First-principles data

hexagonal BN, H_i–H_i pair, at the measured lattice, charge 0 | r2SCAN (remark: such values missed their lab check, which had only other elements) | initial-state B 1s binding-energy shift from the perfect crystal (mean over 6 atoms 2.4 Å from the defect's centre) 0.05 eV | initial-state B 1s binding-energy shift from the perfect crystal (mean over 2 atoms 3.4 Å from the defect's centre) 0.02 eV
amorphous In-Ga-Zn oxide (In:Ga:Zn = 10:1:1), In atom (bonded to 6 O at 2.08 to 2.39 Å), defect-free, quenched sample 4 | r2SCAN with semicore states (remark: such values missed their lab check, which had only other elements; a learned potential made the glass) | quadrupole coupling C_Q of ¹¹⁵In 302 MHz